When Zn-Ge codoped zincblende GaN with 25% and 25% of the cations replaced, respectively (relaxed lattice parameters and positions (zero stress), one Ga24Zn12Ge12N48 SQS, no configurational averaging) is calculated with r2SCAN+rVV10, the effective coordination number of Ga is 3.9, the average length of bonds to Ga is 1.939 angstrom, the effective coordination number of Ge is 3.9, the average length of bonds to Ge is 1.874 angstrom, the effective coordination number of Zn is 3.9 and the average length of bonds to Zn is 2.007 angstrom. We ran r2SCAN+rVV10 on rock salt GaN with P on 4.17% of the anion sites (Ga48P2N46 supercell, zero stress) and found that its effective coordination number of Ga is 4.5, its average length of bonds to Ga is 2.037 angstrom, its effective coordination number of N is 4.5, its average length of bonds to N is 2.033 angstrom, its effective coordination number of P is 5.1 and its average length of bonds to P is 2.426 angstrom. When GaN with dual cation substitution by Mg (6.25%) and Mo (2.08%) in the layered-hexagonal (h-BN-type) phase, layers held planar (relaxed lattice parameters and positions (zero stress), one Ga44Mg3MoN48 SQS, no configurational averaging) is calculated with r2SCAN+rVV10, the effective coordination number of Ga is 3.6, the average length of bonds to Ga is 1.946 angstrom, the effective coordination number of Mg is 4.1, the average length of bonds to Mg is 2.063 angstrom, the effective coordination number of Mo is 3.8 and the average length of bonds to Mo is 1.892 angstrom. We ran r2SCAN+rVV10 on the antipolar Pbca phase of ZrO2 with Ga substituted on 6.25% of the cation sites and 1.56% of the O sites vacant for charge compensation (coherent with the (111) plane of the polar phase at 0% biaxial strain, in its own most stable orientation, one SQS supercell (Zr30Ga2O63)) and found that its effective coordination number of Ga is 5.0, its average length of bonds to Ga is 1.982 angstrom, its effective coordination number of Zr is 6.7, its average length of bonds to Zr is 2.145 angstrom, its effective coordination number of O is 3.4 and its average length of bonds to O is 2.133 angstrom.